According to r2SCAN+rVV10, Zn2GeSiAs4 in P222_1 has an average effective mass of the heavier carrier of 0.33 m₀.
At the r2SCAN+rVV10 level, NaNbS3 in Pna2_1 shows an average effective mass of the heavier carrier of 1.03 m₀.
At the r2SCAN+rVV10 level, InGa3AsP3 in Cm shows an average effective mass of the heavier carrier of 0.31 m₀.
According to DFT-r2SCAN, Ca3SbN in P6_3/mmc has an average effective mass of the heavier carrier of 0.54 m₀.
According to DFT-r2SCAN, K2TiTeO6 in Fm-3m has an average effective mass of the heavier carrier of 1.86 m₀ and an average effective mass m* of the heavier charge carrier relative to that of the lighter one of 4.15.
At the r2SCAN+rVV10 level, CaHfS3 in Cmcm shows an average effective mass of the heavier carrier of 0.52 m₀.
At the r2SCAN+rVV10 level, Pb4Se3Cl2 in P-3m1 shows an average effective mass of the heavier carrier of 0.55 m₀.
At the DFT-r2SCAN level, PbIn2S4 in Pnma shows an average effective mass of the heavier carrier of 1.82 m₀.